| crystal | symmetry | method | volume [Å³/atom] |
|---|---|---|---|
| CsRb3Se2 | P-4m2, tetragonal | SevenNet-l3i5+D3(BJ) (machine-learned potential) | 44.2 |